## In8P3As5 (Pm, no. 6), +1% biaxial strain in the (001) plane
DFT-PBEsol results
strain-induced change in total energy: 1.909 meV atom⁻¹
⟨σ_∥⟩ (tension positive): 1.101 GPa

## scandium indium gallium nitride ScIn4GaN6 (C2/m, no. 12), -2.4% biaxial strain in the (001) plane, other dimensions held
MACE-MPA-0 (machine-learned potential) results
strain-induced change in total energy: 19.10 meV atom⁻¹
⟨σ_∥⟩ (tension positive): -11.15 GPa

## Mn-Co-Ni compound MnCoNi6 (Pmm2, no. 25), +3% uniaxial strain along [001]
MEAM (force field) results
strain-induced change in total energy: 6.871 meV atom⁻¹
uniaxial normal stress (compression negative): 6.453 GPa

## hafnium zirconium sulfide HfZrS4, free-standing 2D crystal, +0.8% uniaxial strain along a shortest lattice vector
MACE-MPA-0 (machine-learned potential) results
strain-induced change in total energy: 0.564 meV atom⁻¹
uniaxial stress as force per unit width (positive for tension): 0.576 N/m

## Mo3Al5 (P4/mmm), +4.5% shear strain between [110] and [001]
EAM (force field) results
strain-induced change in total energy: 3.215 meV atom⁻¹
shear stress component: 1.327 GPa

## lutetium gallium aluminum oxide LuGa2AlO6 (Cm, no. 8), -3% biaxial strain in the (001) plane
PET-OMAD-S (machine-learned potential) results
strain-induced change in total energy: 12.57 meV atom⁻¹
⟨σ_∥⟩ (tension positive): -4.498 GPa

## Ni-Co-Al compound NiCoAl (F-43m, no. 216), -2.25% biaxial strain in the (001) plane
EAM (force field) results
strain-induced change in total energy: 5.931 meV atom⁻¹
⟨σ_∥⟩ (tension positive): -2.837 GPa

## Cd6S3SeTe2 (P3m1, no. 156), +3% biaxial strain in the (0001) plane
PET-MAD-S 1.6 (machine-learned potential) results
strain-induced change in total energy: 11.81 meV atom⁻¹
⟨σ_∥⟩ (tension positive): 2.080 GPa

## SiO2 (Ima2, no. 46), -1.2% biaxial strain in the (001) plane
PET-MAD-S 1.6+D3(BJ) (machine-learned potential) results
strain-induced change in total energy: 1.920 meV atom⁻¹
⟨σ_∥⟩ (tension positive): -1.454 GPa

## Si2GeO6 (C222, no. 21), +1.6% uniaxial strain along [100], other dimensions held
rigid-ion Morse (force field) results
strain-induced change in total energy: 2.206 meV atom⁻¹
uniaxial normal stress (compression negative): 2.951 GPa

## tin silicide Sn3Si5 (Cmm2, no. 35), +2% uniaxial strain along [100]
DFT (LDA) results
strain-induced change in total energy: 3.220 meV atom⁻¹
uniaxial normal stress (compression negative): 2.138 GPa

## indium gallium tin oxide InGaSnO5 (P2/m, no. 10), -1.5% biaxial strain in the (001) plane
DFT-PBE results
strain-induced change in total energy: 4.751 meV atom⁻¹
⟨σ_∥⟩ (tension positive): -3.640 GPa

## MgHgZnTe3 (Imm2), +1% uniaxial strain along [010]
PET-OMAD-S (machine-learned potential) results
strain-induced change in total energy: 0.389 meV atom⁻¹
uniaxial normal stress (compression negative): 0.410 GPa

## lanthanum yttrium aluminum oxide LaYAl2O6 (R32, no. 155), -1% biaxial strain in the (0001) plane
SevenNet-0 (machine-learned potential) results
strain-induced change in total energy: 2.737 meV atom⁻¹
⟨σ_∥⟩ (tension positive): -4.091 GPa

## Sn2GeTe3 (P-3m1, no. 164), +1% biaxial strain in the (11-20) plane
DFT (r2SCAN) results
remark: doubtful
strain-induced change in total energy: 1.919 meV atom⁻¹

## cadmium zinc sulfide CdZn3S4 (P3m1, no. 156), -1% biaxial strain in the (0001) plane
Stillinger-Weber (force field) results
strain-induced change in total energy: 1.687 meV atom⁻¹
⟨σ_∥⟩ (tension positive): -1.251 GPa

## HfSnSi2O8 (I-4m2, no. 119), +1% biaxial strain in the (110) plane
MACE-MPA-0 (machine-learned potential) results
strain-induced change in total energy: 2.114 meV atom⁻¹
⟨σ_∥⟩ (tension positive): 3.064 GPa

## Zr2As3PS12 (Pm, no. 6), +2.25% shear strain between [001] and [010]
r2SCAN+D3(BJ) results
strain-induced change in total energy: 0.389 meV atom⁻¹
shear stress component: 0.214 GPa

## GaAlNAs (P3m1, no. 156), +1.5% uniaxial strain along [1-100]
PET-OMat-S (machine-learned potential) results
strain-induced change in total energy: 1.204 meV atom⁻¹
uniaxial normal stress (compression negative): 1.514 GPa

## Sc2In2AlN5 (I4mm), +1.6% uniaxial strain along [001]
DFT-PBE results
strain-induced change in total energy: 1.623 meV atom⁻¹
uniaxial normal stress (compression negative): 2.873 GPa

## vacancy-ordered double perovskite Rb2SnBr6, +1.5% biaxial strain in the (110) plane
DFT (LDA) results
strain-induced change in total energy: 2.064 meV atom⁻¹
⟨σ_∥⟩ (tension positive): 0.705 GPa

## Fe-Co-Pt-Ni compound FeCoPtNi (Pmmm, no. 47), +0.8% biaxial strain in the (001) plane
EAM (force field) results
strain-induced change in total energy: 0.533 meV atom⁻¹
⟨σ_∥⟩ (tension positive): 0.875 GPa

## Cs4MgAs2Cl12 (R-3m), +0.5% biaxial strain in the (10-10) plane
DFT-PBEsol results
strain-induced change in total energy: 0.065 meV atom⁻¹
⟨σ_∥⟩ (tension positive): 0.162 GPa

## GeBrI, free-standing 2D crystal, +1.5% biaxial strain in its plane
PET-OMat-S (machine-learned potential) results
strain-induced change in total energy: 2.041 meV atom⁻¹
mean normal membrane stress (tension positive): 0.414 N/m